compound  symmetry  case  functional  remark  result
Ru(CH3C(O)CHC(CH2)O)(acac)(CO)2 adsorbed on Ru(0001) precovered with 15.7 Si per nm²  -  1.59 nm² cell, acac: acetylacetonate  rev-vdW-DF2  an adsorbed state may be short-lived; the search may have missed a lower arrangement of the layer  nearest surface Si distance from adsorbate Ru 2.45 Å; nearest surface Si distance from adsorbate C 1.92 Å; nearest surface Si distance from adsorbate O 1.66 Å; maximum C–C bond distance in the adsorbate 1.51 Å; longest Ru-O bond length in the adsorbate 2.27 Å; longest C-O bond length in the adsorbate 1.51 Å
attack of an F⁻ ion on GeH(GeH₃)F–H (a cluster mimicking germanium) with Ge–H bond cleavage under aqueous conditions  -  3 additional explicit water molecules, 1 M etchant, associative mechanism  ωB97M-V/C-PCM//B3LYP-D4  this method missed its lab check; the change with temperature is unreliable; a lower path may exist; ωB97M-V's barriers for Ge and SiGe are far above those from measured etch rates  log10 of the Eyring rate constant per bond (s⁻¹) at 80 °C and 1 M etchant -12.6
monoclinic P21/c ZrO₂ doped with 37.5% Ti on the cation sites  -  fully relaxed, single Zr₂₀Ti₁₂O₆₄ SQS  DFT (LDA)  not checked against measurements  smallest of the three pseudocubic lattice parameters 4.958 Å; b_pc (a_pc ≤ b_pc ≤ c_pc) 5.058 Å; longest pseudocubic lattice parameter 5.157 Å
monoclinic HfO₂  P2₁/c  vanadium substitutional on Hf, global-minimum configuration found for each charge state  DFT-HSE06  the supercell may bias an open shell's anisotropy; not checked against measurements  slope of defect formation energy vs. (001) biaxial tensile strain, charge state -1, Fermi level at VBM 26 meV/%; strain derivative of the defect formation energy under uniaxial tension along [100], charge state -1, Fermi level at the VBM -26 meV/%
NH/Ir(211) with 9.1 NH nm⁻² preadsorbed  -  cell cross-section 1.09 nm^2  optB88-vdW//rev-vdW-DF2  the same calculation in rev-vdW-DF2 missed its lab check on clean surfaces  ΔE_f [NH₃(g)/H₂(g) reference] 0.79 eV; change in adsorption energy relative to the clean surface (positive = weaker binding) 1.21 eV
isolated Co atom on substrate-free 1H-MoSe₂ single layer with a through-thickness Se divacancy, one Se atom missing from each face at the same lateral site  -  -  RPBE on r2SCAN+rVV10 geometries  not checked against measurements; assumes that the spin changes freely; leaving the opening costs more  permeation barrier across the sheet, referenced to the landing site 1.11 eV
low-density non-crystalline InGaZnO₄ (mass density 5.53 g/cm³)  -  In atom (bonded to 5 O; 3.94 Å from the defect) at an O vacancy holding one H (charge +1; as H on metal; the missing O was bonded to 1 Ga and 2 Zn; nearest metals Ga at 1.7 Å, Zn at 1.8 Å, Zn at 2.4 Å, Zn at 3.3 Å and Zn at 3.4 Å)  HSE06 on r2SCAN geometries  such values missed their lab check, which had only other elements; a learned potential made the glass  ¹¹⁵In quadrupolar coupling constant C_Q 121 MHz
bare W(110) surface  -  ordered monolayer of the alkyne C8H6 (R-C≡CH → RCC* + ½ H2, R = phenyl), molecular coverage 4.72 nm⁻², 2 per periodic cell  optB88-vdW on rev-vdW-DF2 geometries  not checked against measurements  ΔE_rxn per molecule (vs uncoated surface + gas, negative if favourable) -3.88 eV